formula  case  theory  integrated spin magnetization in the atom's Voronoi volume [electrons]
zircon-type HfSiO4  pair made of yttrium on the hafnium site and aluminum on the silicon site, charge -1, spin 1/2, about Cs symmetry, nucleus: Hf with 8 O at 2.09 to 2.26 Å, 2.26 Å from the atom with the most spin  r2SCAN on HSE06 geometries  -0.011